a-Al2O3 (7.2 OH/nm²), reaction [CH3S]* + Mo(CO)6 → [CH3S]Mo(CO)5* + CO at a full inhibitor layer of methanethiol (bound by MeSH + OH* → CH3S* + H2O; 4.5 per nm²), less one molecule per cell,, 1.11 nm² cell by ωB97M-V//r²SCAN+rVV10 (remark: not checked against measurements; an unconfirmed saddle; one patch of a glass that a learned potential made; the slab has a lower form) -> transition-state energy (relative to the separated reactants) 0.30 eV, activation barrier (from the adsorbed state) 1.09 eV
a-SiO2 (4.1 OH/nm²), reaction O-H* + Hf(OtBu)4 → O-Hf(OtBu)3* + tBuOH (Hf(OtBu)4 = tetrakis(tert-butoxo)hafnium) at a full inhibitor layer of trimethoxy(propyl)silane (bound by Si(nPr)(OMe)3 + H* → SiC5H13O2* + CH4O; 2.8 per nm²), less one molecule per cell,, 1.45 nm² cell by optB88-vdW//r²SCAN+rVV10 (remark: not checked against measurements; one patch of a glass that a learned potential made; the slab has a lower form) -> transition-state energy (relative to the separated reactants) 0.24 eV, reaction energy (from the separated reactants to the adsorbed products) -0.04 eV, reaction energy (from the separated reactants to the separated products) 0.24 eV